Simulation summary

## InBS2 [R-3m]
DFT (r2SCAN) results
In 5s PDOS per atom integrated over occupied states: 1.8
VBM-referenced center of mass of the occupied In 5s partial DOS: -2.69 eV
In 5p PDOS per atom integrated over occupied states: 1.0
B 2p PDOS per atom integrated over occupied states: 2.3
S 3p PDOS per atom integrated over occupied states: 4.3
VBM-referenced center of mass of the occupied S 3p partial DOS: -3.21 eV

## Be2Ni3Si2 [R3m]
DFT (r2SCAN) results
Ni 3d PDOS per atom integrated over occupied states: 8.9
barycentre of the filled part of the Ni 3d band referenced to the Fermi energy: -3.07 eV
Si 3p PDOS per atom integrated over occupied states: 2.8
barycentre of the filled part of the Si 3p band referenced to the Fermi energy: -4.92 eV

## CaSrGe2 [Pmc21]
DFT (r2SCAN) results
Ge 4s PDOS per atom integrated over occupied states: 1.6
barycentre of the filled part of the Ge 4s band referenced to the Fermi energy: -8.61 eV
Ge 4p PDOS per atom integrated over occupied states: 3.6
barycentre of the filled part of the Ge 4p band referenced to the Fermi energy: -2.51 eV

## BiTl2CsI6 [R3]
r2SCAN+rVV10 results
Cs 5p PDOS per atom integrated over occupied states: 6.0
VBM-referenced center of mass of the occupied Cs 5p partial DOS: -7.97 eV
Tl 6s PDOS per atom integrated over occupied states: 2.0
VBM-referenced center of mass of the occupied Tl 6s partial DOS: -4.05 eV
Tl 6p PDOS per atom integrated over occupied states: 1.0
Bi 6s PDOS per atom integrated over occupied states: 2.0

## Tl2Rb3Br5 [C2/m]
r2SCAN+rVV10 results
Rb 4p PDOS per atom integrated over occupied states: 6.0
VBM-referenced center of mass of the occupied Rb 4p partial DOS: -9.56 eV
Tl 6s PDOS per atom integrated over occupied states: 2.0
VBM-referenced center of mass of the occupied Tl 6s partial DOS: -3.40 eV
Tl 6p PDOS per atom integrated over occupied states: 0.8
Br 4p PDOS per atom integrated over occupied states: 5.6

## ZnNiCoSc [F-43m]
DFT (r2SCAN) results
Zn 3d PDOS per atom integrated over occupied states: 9.9
barycentre of the filled part of the Zn 3d band referenced to the Fermi energy: -6.94 eV

## Rh2Ca8Sr [C2/m]
DFT (r2SCAN) results
Rh 4d PDOS per atom integrated over occupied states: 9.1
barycentre of the filled part of the Rh 4d band referenced to the Fermi energy: -1.91 eV

## IrPt5Se12 [C2/m]
r2SCAN+rVV10 results
Pt 5d PDOS per atom integrated over occupied states: 8.4
barycentre of the filled part of the Pt 5d band referenced to the Fermi energy: -4.08 eV
Ir 5d PDOS per atom integrated over occupied states: 7.7
barycentre of the filled part of the Ir 5d band referenced to the Fermi energy: -2.58 eV
Se 4p PDOS per atom integrated over occupied states: 4.3
barycentre of the filled part of the Se 4p band referenced to the Fermi energy: -3.57 eV

## Al3IrSc3Ge2 [P-62m]
DFT (r2SCAN) results
Ge 4s PDOS per atom integrated over occupied states: 1.3
barycentre of the filled part of the Ge 4s band referenced to the Fermi energy: -9.55 eV
Ge 4p PDOS per atom integrated over occupied states: 3.3
barycentre of the filled part of the Ge 4p band referenced to the Fermi energy: -3.48 eV

## ZnIrNiHf [I-4m2]
DFT (r2SCAN) results
Zn 3d PDOS per atom integrated over occupied states: 9.9
barycentre of the filled part of the Zn 3d band referenced to the Fermi energy: -7.43 eV

## Y4SnAsTe2 [P2/m]
r2SCAN+rVV10 results
Y 4d PDOS per atom integrated over occupied states: 2.0
Sn 5s PDOS per atom integrated over occupied states: 1.3
barycentre of the filled part of the Sn 5s band referenced to the Fermi energy: -7.59 eV
Sn 5p PDOS per atom integrated over occupied states: 3.2
barycentre of the filled part of the Sn 5p band referenced to the Fermi energy: -1.87 eV
As 4s PDOS per atom integrated over occupied states: 1.5

## Sn6Ir4Y [I-42m]
DFT (r2SCAN) results
Sn 5p PDOS per atom integrated over occupied states: 2.6
barycentre of the filled part of the Sn 5p band referenced to the Fermi energy: -4.13 eV

## Sc5SbAs4 [I4/m]
DFT (r2SCAN) results
As 4s PDOS per atom integrated over occupied states: 1.6
barycentre of the filled part of the As 4s band referenced to the Fermi energy: -10.74 eV
As 4p PDOS per atom integrated over occupied states: 4.1
barycentre of the filled part of the As 4p band referenced to the Fermi energy: -2.66 eV

## AuTiZrN [Cmcm]
DFT (r2SCAN) results
N 2p PDOS per atom integrated over occupied states: 4.1
barycentre of the filled part of the N 2p band referenced to the Fermi energy: -5.32 eV

## Ba4ErRu3O12 [Cm]
DFT (r2SCAN) results
O 2p PDOS per atom integrated over occupied states: 5.0
VBM-referenced center of mass of the occupied O 2p partial DOS: -3.67 eV

## KRh(SeO4)2 [R-3]
DFT (r2SCAN) results
K 3p PDOS per atom integrated over occupied states: 6.0
VBM-referenced center of mass of the occupied K 3p partial DOS: -12.05 eV
Rh 4d PDOS per atom integrated over occupied states: 7.2
VBM-referenced center of mass of the occupied Rh 4d partial DOS: -2.04 eV
Se 4p PDOS per atom integrated over occupied states: 1.4
VBM-referenced center of mass of the occupied Se 4p partial DOS: -6.69 eV